Calculated properties

compound; symmetry; system; theory; remark; cleavage energy [J/m2]
GeSbSe; C2/m, no. 12; nanosheet, number of layers: 2; r2SCAN+D3(BJ); -; 0.38
BiSb₂Te₄; R3̄m, no. 166; nanosheet, number of layers: 2; r2SCAN+D3(BJ); doubtful: differences from other cells or methods may come from unequal k-meshes, smearings or other settings; 0.38